DFT results

| formula | space group | system | theory | calculated band gap Eg [eV] |
|---|---|---|---|---|
| AlAsBiGa | Pmn21 | - | GAM | 0.00 |
| carbon disulphide | P42/mnm | P = 4 GPa | HISS | 3.21 |